According to GFN1-xTB (tight binding), TiO2(B) (ε_[001] = +1.5%, uniaxial) has an E_strained − E_unstrained of 1.400 meV per atom and a longitudinal stress in uniaxial tension (+) or compression (−) of 2.739 GPa.
At the r²SCAN level, A15 V3Ge (ε_[110] = +1.2%, uniaxial) shows a mass per unit volume of 7.028 g/cc, a mean distance to the closest neighbouring atom of 2.430 angstrom, a minimum first-shell distance around Ge of 2.645 angstrom, a first-shell Ge bond distance (max.) of 2.655 angstrom and an average transverse strain of -0.463 %.
According to r²SCAN, IrCo2GeSi2 (space group P4mm) has an E_f of -0.2 eV atom⁻¹.
According to HISS, Hf2ZrGa3 (space group Cmmm) has a lowest optical phonon frequency at Γ (imaginary shown as negative) of 119.9 cm⁻¹.
At the PBEsol level, Ag2SiSe2Te (space group Cmc21) shows a lowest optical phonon frequency at Γ (imaginary shown as negative) of 25.28 cm⁻¹.
According to LDA, trigonal MgAs2O6 (space group P-31m) has an E_f of -1.8 eV atom⁻¹.
According to r²SCAN, monoclinic SrHfV2O8 (space group C2/m) has a lattice parameter along the a axis of 8.737 angstrom, a length of lattice vector b of 5.732 angstrom, a lattice parameter c of 7.344 angstrom, a mass per unit volume of 4.480 g/cc, a mean distance to the closest neighbouring atom of 1.800 angstrom and a conventional unit-cell parameter β of 91.17 deg.
According to MACE-MPA-0 (machine-learned potential), hexagonal BaAg2Sn3 (space group P6/mmm) has a volume of 28 Å^3/atom.
According to r²SCAN, Sr2FeO2F2 (space group I4/mmm) (-3.6% uniaxial strain along [110]) has a lowest optical phonon frequency at Γ (imaginary shown as negative) of 121.8 cm⁻¹.
At the PET-OMat-S (machine-learned potential) level, monoclinic ordered Ta0.5Nb0.5Pt5 (space group C2/m) shows a max. Γ phonon freq. (computed cell) of 188.4 cm⁻¹ and a mixing energy relative to NbPt5 and TaPt5 in the Cmmm structure of -0.057 meV per atom.
At the SevenNet-0 (machine-learned potential) level, tetragonal Hf2RhAu3 (space group P4mm) (uniaxial [110] strain of +1%, laterally clamped) (remark: without LO-TO splitting) shows an ω_max(Γ) of 157 cm⁻¹.
According to HSE06, monoclinic TaW2Mo (space group C2/m) has a lowest optical phonon frequency at Γ (imaginary shown as negative) of 134.2 cm⁻¹.
According to BEEF-vdW, Hf2Sn2O (space group P4/mmm) has a calculated electronic band gap of 0.0 eV.
At the RPA@r2SCAN level, tetragonal Ag2ScBO4 (space group I-4) shows an E_f of -1.9 eV atom⁻¹.
According to r2SCAN+SOC, trigonal YScN2 (space group P3m1) has a volume of 13 Å^3/atom.
According to HSE06, tetragonal Cu2HgSiSe4 (space group I-42m) ((001)-plane biaxial strain: -4.5%, cell clamped out of plane) has a mean distance to the closest neighbouring atom of 2.320 angstrom, a minimum first-shell distance around Se of 2.252 angstrom and a first-shell Se bond distance (max.) of 2.590 angstrom.
According to r²SCAN, SrMgPd2 (space group R-3m) has an E_f of -0.6 eV atom⁻¹.
At the HSE06 level, tetragonal BaCu2B2 (space group I4/mmm) (remark: doubtful: it includes the strain energy of another functional's geometry) shows an E_f of 0.4 eV atom⁻¹.
According to HISS, tetragonal SrCuBi (space group I4_1md) (remark: doubtful) has a calculated minimum direct band gap of 0.536 eV.
At the optB86b-vdW level, triclinic AgCaAlTe3 (space group P1) (remark: doubtful: it includes the strain energy of another functional's geometry) shows an E_f of -0.7 eV atom⁻¹.
At the OFR2 level, WMo2Pt (space group Ama2) (remark: doubtful: it includes the strain energy of another functional's geometry) shows an E_f of -0.1 eV atom⁻¹.
According to HSE06, rhombohedral Ba4N2HCl (space group R-3m) has a volume of 26 Å^3/atom.
According to PET-MAD-S 1.6 (machine-learned potential), Y4NS3 (space group I4/mmm) has a lowest optical phonon frequency at Γ (imaginary shown as negative) of -34.13 cm⁻¹.
At the MACE-MPA-0 (machine-learned potential) level, Co2Pt2IrAl (space group P4mm) shows a VRH shear modulus G of 96.92 GPa, a Young's modulus (Voigt–Reuss–Hill average) of 254.5 GPa, an elastic modulus C11 of 368.9 GPa, an elastic modulus C12 of 125.5 GPa, an elastic modulus C13 of 194.6 GPa and an elastic modulus C33 of 274.3 GPa.
At the HSE06 level, hexagonal Sn2PbSi (space group P-6m2) (uniaxial [0001] strain of -3%, laterally clamped) shows a calculated electronic band gap of 0.0 eV.
At the HSE06 level, monoclinic Co2Fe3 (space group C2/m) (biaxial ε_∥ = +2.4%, (001) plane) shows a near-Fermi-level density of states (DOS, window half-width ≈ 0.2 eV) of 0.249 states/eV per atom, a degree of spin polarisation around E_F of -9.76 %, a maximum local spin moment of 3.147 μB, an E_strained − E_unstrained of 14.27 meV per atom and a mean in-plane normal stress in the tension-positive convention of 7.803 GPa.
According to r²SCAN, trigonal Ga2AlN3 (space group P3m1) (ε_[0001] = +1.5%, uniaxial) has a lowest optical phonon frequency at Γ (imaginary shown as negative) of 129.6 cm⁻¹, an average lattice thermal conductivity at 300 K of 131.5 W/m·K, a lattice contribution to the thermal conductivity normal to the c axis at 300 K of 148.8 W/m·K, a lattice contribution to the c-axis thermal conductivity at 300 K of 97.03 W/m·K and a Tr(κ_L)/3 at 300 K with zero isotopic mass variance of 146.0 W/m·K.
At the WC level, rhombohedral CdPb3S3Se (space group R3m) (fixed CdHg3S3Se cell) (remark: doubtful: a control may not isolate what it is meant to, or may not be quite as described) shows a calculated electronic band gap of 0.3 eV.
At the r²SCAN level, orthorhombic Sr2Bi2O7 (space group Imma) ((010)-plane biaxial strain: +1%, cell clamped out of plane) (remark: without LO-TO splitting) shows an ω_max(Γ) of 660 cm⁻¹.
At the LDA level, orthorhombic HfSn3Zr4P2 (space group Fmmm) (remark: doubtful: it includes the strain energy of another functional's geometry) shows an E_f of 0.2 eV atom⁻¹.
According to LDA, tetragonal TiMnSb (space group P4/nmm) (remark: without LO-TO splitting) has an ω_max(Γ) of 313 cm⁻¹.
At the PET-OMat-S (machine-learned potential) level, Hf3Co3Ni3In2Ga (space group Imm2) shows a volume of 15 Å^3/atom.